DFT results

[r2SCAN with HSE06 band edges] TiGe2 on InAs(110) (remark: this method failed a lab check: a barrier's change between two contacts on one III–V crystal; this method failed a lab check: a barrier's change between two nitrides or other such compounds on Si or Ge): electron barrier = -0.582 eV, hole barrier = 0.831 eV
[r2SCAN+rVV10 with HSE06 band edges] fcc Pd(111) on top of monoclinic SrBi2O4(100) (remark: this method failed a lab check: a barrier's change between two metals on one substrate): electron barrier = 1.75 eV, hole barrier = 1.78 eV
[r2SCAN+rVV10 with HSE06 band edges] Im-3m W(110) on Pca21 HfO2(100), fit 2 (remark: this method failed a lab check: a barrier's change between two metals on one substrate): electron barrier = 1.91 eV, hole barrier = 4.13 eV
[r2SCAN+rVV10 with HSE06 band edges] fcc Au(111) on top of cubic Rb2S(110), coincidence cell 2 (remark: this method failed a lab check: a barrier's change between two metals on one substrate): electron barrier = 1.30 eV, hole barrier = 1.66 eV
[r2SCAN+rVV10 with HSE06 band edges] cubic CoSi(110) on top of tetragonal InGaSb2(100) [zincblende (110)] (remark: this method failed a lab check: a barrier's change between two metals on one substrate): electron barrier = -0.0845 eV, hole barrier = 0.197 eV
[HSE06 with r2SCAN's spin-orbit shift] 1L-Mo0.5W0.5S2/1L-PtSeS: computed lower sheet's gap = 2.11 eV, computed upper sheet's gap = 2.05 eV
[r2SCAN meta-GGA] Li2Cu3 (001) surface (space group P-1, triclinic): work function = 3.28 eV
[r2SCAN+rVV10] cubic K2O(111) on a cubic Li2Te(111) substrate: work of separation = 1.13 J/m², shortest distance across = 1.86 Å, interface dipole = -2.53 eV
[r2SCAN+rVV10] tetragonal BaZrN2(001) on a cubic NaBr(100) substrate: work of separation = 0.650 J/m², shortest distance across = 2.80 Å, interface dipole = -1.81 eV
[r2SCAN+rVV10] trigonal HfTe2(0001) on a tetragonal InGaAs2(112) [zincblende (110)] substrate (remark: this method failed a lab check: work of separation): work of separation = 0.249 J/m²
[r2SCAN+rVV10 with HSE06 band edges] tetragonal Ti5Si4(101) on top of cubic CdTe(110) (remark: this method failed a lab check: a barrier's change between two metals on one substrate): electron barrier = -0.0844 eV, hole barrier = 1.38 eV
[r2SCAN+rVV10 with HSE06 band edges] ML ZrSe2 contacted by Zn(10-10) (remark: this method failed a lab check: a barrier's change between two contacts, against spectra): electron barrier = 0.264 eV, hole barrier = 0.778 eV